[transition-state theory on optB88-vdW//r2SCAN+rVV10] hydroxylated (0001) surface of hexagonal La₂O₃ with 10.0 OH groups per nm², reaction aniline → NHPh* + H* (by N-H scission), A = 1.20 nm², P = 10 Pa (remark: r2SCAN+rVV10 missed its lab check on sticking probabilities; includes a rearrangement of the surface; the slab has a lower form; the surface has many forms, and lower ones may exist; with estimated vibrations): log10[k(250 °C)/s⁻¹] for the adsorbed precursor state reacting = 9.8
[r2SCAN meta-GGA] aluminum nitride (AlN) in P6₃mc, No. 186, vacancy on the N sublattice at the (10-10) inversion domain wall (IDB* model), q = +1 (remark: not checked against measurements): E_seg at the site nearest the fault plane, negative for binding = -0.218 eV
[r2SCAN-D4//ωB97X-D3(BJ)] the gas-phase dissociative ionization e⁻ + RuOI2 → RuOI + I⁺ + 2 e⁻ (remark: not checked against measurements; includes a large, rough spin-orbit shift; a ground state's spin is unsure): thermodynamic threshold (T = 0 K) = 12.93 eV
[optB88-vdW//rev-vdW-DF2] CH₃CH(CH₃)CHC(CH₃)CH₃ on the (10-15) surface of ruthenium (remark: the same calculation in rev-vdW-DF2 missed its lab check): adsorption energy, with more negative values meaning stronger binding = -1.91 eV, formation energy referenced to gas-phase CH₄ and H₂ = 3.13 eV
[PBE0-D3(BJ)//ωB97X-D3(BJ)] gas-phase dissociative ionization e⁻ + Mo(NtBu)2F2 → Mo(NtBu)F2⁺ + NtBu + 2 e⁻ (remark: not checked against measurements; the double hybrid and the other functionals disagree): thermodynamic threshold (T = 0 K) = 12.26 eV
[r2SCAN meta-GGA] low-density amorphous structure of InGaZnO₄ at 5.53 grams per cubic centimetre, O atom (bonded to 2 In and 2 Zn; 3.44 Å from the defect) at an O vacancy (charge +2; the missing O was bonded to 3 In and 1 Zn; nearest metals In at 2.2 Å, In at 2.4 Å, In at 2.8 Å, In at 3.3 Å and Zn at 3.5 Å) (remark: not checked against measurements; a learned potential made the glass; includes a lasting rearrangement of the glass; without the cell's charged background, about 0.2 eV higher per unit of positive charge; with the core hole its sign may differ): initial-state ΔBE(O 1s) vs. the O mean in the defect-free film = 0.60 eV, initial-state chemical shift of the O 1s XPS binding energy from the same atom's defect-free value = 0.23 eV
[RPBE//rev-vdW-DF2] SiClCH₂CHCH₂* → SiCH₂CHCH₂* + Cl* on the Si-terminated CoSi₂(111) surface (remark: the saddle has no imaginary mode on a rigid slab): E_a from the adsorbed reactant = 0.86 eV
[CCSD(T)//ωB97X-D3(BJ)] gas-phase dissociative ionization e⁻ + SiCl(OEt) → Si(OEt)⁺ + Cl + 2 e⁻ (remark: not checked against measurements): thermodynamic threshold (T = 0 K) = 10.71 eV
[HSE06 hybrid DFT] silicon (Si), substitutional Cl dopant, total magnetic moment 1 μB for q = +2 and 0 μB for q = +1 (remark: the spin is unsure; may be a broken-symmetry spin state): E(+1/+2) - E_VBM = 0.17 eV, E_CBM - E(+1/+2) = 0.97 eV
[RPBE] Cd at the Σ5 (210)[001] symmetric tilt grain boundary in fcc Al, one solute atom per 0.89 nm² (remark: only its sign in r2SCAN was checked against measurements): Rice-Wang strengthening energy per solute atom (positive = strengthening, negative = embrittling), solute left at its as-cleaved site = -0.41 eV
[CCSD(T)//ωB97X-D3(BJ)] dissociative electron ionisation of an isolated MoF₃Cl molecule into MoF₃⁺, atomic chlorine and 2 outgoing electrons (remark: not checked against measurements): thermodynamic threshold (T = 0 K) = 12.77 eV
[HSE06 (relaxed in HSE06)] an O vacancy in amorphous In-Ga-Zn oxide (In:Ga:Zn = 1:3:2), 168-atom sample no. 1 (remark: a learned potential made the glass; not checked against measurements; corrected for the glass's own relaxation): macroscopic migration barrier, highest saddle on the easiest long-range path minus deepest-site energy, q = +2 = 1.75 eV
[r2SCAN+rVV10] polar Pca2₁ phase of ZrO₂ with 12.5 cat.% Ga and F on 6.25% of anion sites, cell and ions relaxed to zero stress, single Zr₂₈Ga₄O₆₀F₄ SQS cell, single-domain state, 1 along the long axis, 3 along P measured from the fluorite phase (remark: functionals disagree widely): clamped-ion piezoelectric constant e33 = 0.50 C/m², ion-relaxation contribution to e33 = -2.05 C/m²
[r2SCAN+rVV10] single Ca adatom on free-standing pristine graphene, adatom at its binding site (remark: this method missed its lab check): magnitude of z relative to the sheet midplane = 2.29 Å
[r2SCAN ΔSCF on r2SCAN+rVV10 geometries] clean monoclinic ZrO₂(-111) surface, surface Zr atom (bonded to 6 O, and to S of the adsorbate; 1.1 Å below the adsorbate-free surface's top heavy atom) beside intact adsorbed EtSH, surface concentration Γ = 0.75 nm⁻² (remark: its lab check passed, but had no case like this; its calibration, in a metal, may not carry over; less sure for a transition metal in a compound): BE(Zr 3d5/2) relative to E_vac of the surface prior to adsorption (single-line experimental calibration) = 186.82 eV
[CCSD(T)//PBE0-D3(BJ)] the gas-phase reaction GaH2(iPr) → GaH + C3H8 (remark: not checked against measurements): ΔH‡ (298 K), one step = 212.8 kJ mol⁻¹
[transition-state theory on PBE0-D3(BJ) on r2SCAN+rVV10 geometries] organosilicate glass (SiCOH) in porous form (methyl:Si = 2:3, cell formula Si₂₇C₁₈O₄₅H₅₄), one He atom (remark: not checked against measurements; the glass is a bond-switching model; may be far too high, as there is hardly a barrier; uncertain by an order of magnitude or more; a real film may be far more permeable; in some cells the top is approximate, as no saddle converged): log10 P (P in mol m⁻¹ s⁻¹ Pa⁻¹, dilute gas, 25 °C, median of 5 cells) = -11.7, log10 P (P in mol m⁻¹ s⁻¹ Pa⁻¹, dilute gas, 200 °C, median of 5 cells) = -11.8, log10 P (P in mol m⁻¹ s⁻¹ Pa⁻¹, dilute gas, 400 °C, median of 5 cells) = -11.7
[HSE06 hybrid DFT] GeO₂ on (001)-oriented Ge, O atom (bonded to 2 Ge at 1.77 Å with an angle of 125°; 5.0 Å into the amorphous GeO2 from the interface) in a stack (remark: one small model of the interface): ground-state IAO charge of O = -0.83 e
[r2SCAN+rVV10//rev-vdW-DF2] reaction TiCpCl2* → TiCl2* + (Cp)* on Al-terminated γ-TiAl(110) (remark: the same calculation in rev-vdW-DF2 missed its lab check; the energy of spin polarization is rev-vdW-DF2's; the slab's lower magnetic state isn't used): E_a from the adsorbed reactant = 1.50 eV
[r2SCAN+rVV10] one Pd atom on unsupported 1T-PtSe₂ monolayer with one missing Pt atom, relaxed adsorption configuration, approached from below: Pd Bader charge = 0.10 e, μ_Pd (Hirshfeld) = 0.00 μ_B, N↑ − N↓ = 0 μ_B, nearest-neighbor Pd–Se distance = 2.42 Å, nearest-neighbor Pd–Pt distance = 2.57 Å
[HSE06 hybrid DFT] β-silicon nitride, O in an interstitial position neighboring C on the Si site, charge -1, spin 1/2, about C1 symmetry, nucleus: C with 1 O at 1.22 Å and 2 N at 1.42 to 1.43 Å, part of the defect, 3.2 Å from the atom with the most spin (remark: this charge is never the stable one): isotropic HFCC for ¹³C = -0.18 MHz, ¹³C anisotropic hyperfine parameter b (A∥ = a + 2b) = 0.44 MHz, Voronoi spin population of the atom = 0.000 electrons
[RPBE//rev-vdW-DF2] N₂H₄* → NH₂NH* + H* on Mo(110) already carrying 7.1 × 10¹⁴ NH/cm², surface cell area 1.12 nm² (remark: the layer has a lower arrangement that the search missed; the layer rearranges into a higher form than its reference, and a lower one may exist; the search may have missed a lower arrangement of the layer): E_a from the adsorbed reactant = 0.75 eV, change in apparent activation energy relative to the clean surface, both measured from the gas phase = 0.81 eV
[RPBE] Ir self-diffusion along the coincidence interface of Ir(111) with TiN(001), 16:11 surface unit cells, twist angle 4.3°, in-plane strain in TiN of 3.6% and 0.3% (remark: the same calculation in r2SCAN missed its lab check; an idealized interface): V_Ir formation energy = 1.07 eV, energy of formation of an Ir self-interstitial = 3.32 eV
[harmonic transition-state theory on rev-vdW-DF2] SiCl2SiCl3(a) → SiCl3(a) + SiCl2(a) at the Si-terminated TaSi2(10-12) surface (remark: this method missed its lab check on barriers): log10 of the rate constant of the forward reaction in s⁻¹ at 200 °C = 6.6, log10 of the rate constant of the forward reaction in s⁻¹ at 300 °C = 7.6, log10 of the rate constant of the forward reaction in s⁻¹ at 400 °C = 8.3, 300 °C reverse rate constant per site at unit coverages, log10(k/s⁻¹) = 4.4
[HSE06 hybrid DFT] La₃Os in Pnma, No. 62, r²SCAN geometry, c < a < b setting: ⟨v_F⟩ = 2.34 ×10⁵ m/s
[ωB97M(2)//PBE0-D3(BJ)] gas-phase reaction Hf(nPr)4 → HfH(nPr)3 + propene (remark: not checked against measurements; the saddle lies below the separated products): ΔH‡ (298 K), one step = 107.7 kJ mol⁻¹
[ωB97M-V//ωB97X-D3(BJ)] the reactant complex of the gas-phase reaction Hf(N(CH3)2)4 + cyclo[NHSiH2NHSiH2] → Hf(NHSiH2NHSiH2N(CH3)2)(N(CH3)2)3, singlet; second reactant: a molecular model of a silazane ring of two Si; surface modeled: silicon nitride (remark: not checked against measurements; a structure keeps a stray imaginary mode): ΔH_298 with respect to the isolated reactants = -65.0 kJ mol⁻¹
[r2SCAN+rVV10//rev-vdW-DF2] the reaction SiCl3CH3* → CH3* + SiCl3* on Si-terminated NbSi2(10-12) (remark: the same calculation in rev-vdW-DF2 missed its lab check; a lower path, on which other bonds change too, may exist; only an estimate, as no saddle converged): E_a from the adsorbed reactant = 1.61 eV, apparent activation energy relative to the gas-phase reactant = 1.18 eV
[r2SCAN with half a core hole] a-In-Zn-O (cation ratio In:Zn = 1:1), O atom (of a hydroxyl; neighbours In at 2.15 Å (which has 6 O), In at 2.18 Å (6 O), In at 2.54 Å (6 O); H at 0.993 Å; 0.99 Å from the defect) at interstitial H (charge +1; as a hydroxyl; nearest metals In at 2.6 Å, Zn at 2.6 Å, In at 2.7 Å, In at 2.9 Å and In at 3.0 Å), broadened by 1 eV, energy scale aligned to the experimental peak of ZnO (remark: not checked against measurements; a learned potential made the glass; includes a lasting rearrangement of the glass): O K-edge XANES peak height (absolute cross section, peak 1 of 4) = 0.89 Mb, cross section at the 2nd of 4 maxima in the O K-edge NEXAFS = 0.78 Mb, maximum cross-section of the 3rd of 4 peaks in the O K-edge absorption spectrum = 0.91 Mb, absolute height of the 4th of 4 oxygen K-edge XAS peaks = 1.04 Mb
[RPBE//rev-vdW-DF2] splitting of Al(CH₃)₂* into Al(CH₃)* + CH₃* on the mixed aluminum/iridium-terminated IrAl(110) surface: E_a from the adsorbed reactant = 0.29 eV
[DD-r2SCAN] diamond (carbon), substitutional Si dopant neighboring a substitutional N dopant, minimum-energy configuration at every charge state: relaxation volume for q = -1, E_F at the VBM = 10.5 Å³, ΔV_rel (q = -1, E_F = E_C) = 9.6 Å³, lowest (most negative or least positive) strain derivative of the formation energy among defect orientations, (001) biaxial tension, charge state -1, Fermi level at the valence band maximum = -674 meV/%, biaxial strain coefficient of the defect formation energy ((001) plane, tensile positive), highest value over all orientations, charge state -1, Fermi energy at the valence-band edge = -292 meV/%, strain derivative of the defect formation energy for uniaxial stress along [110] (tensile strain positive), charge state -1, E_F at the VBM, minimum over defect orientations = -464 meV/%, strain coefficient of the formation energy (tension positive) for uniaxial loading along [110] with free lateral relaxation, most positive over orientations, charge -1, Fermi level at E_V = -92 meV/%
[harmonic transition-state theory on RPBE//rev-vdW-DF2] reaction Ni(CH2CHCH2)(Cp)* → Ni(CH2CCH2)(Cp)* + H* on Ni-terminated δ-Ni2Si(100) (axes b < a < c) (remark: the barrier may be too low, as DFT didn't follow the whole path; DFT didn't follow the whole path): log10 of the rate constant of the forward reaction in s⁻¹ at 200 °C = -2.9, log10 of the rate constant of the forward reaction in s⁻¹ at 300 °C = -0.1, log10 of the rate constant of the forward reaction in s⁻¹ at 400 °C = 1.9, 300 °C reverse rate constant per site at unit coverages, log10(k/s⁻¹) = 2.4, log10 of the probability of reaction per surface impingement from the gas at 300 °C = -7.6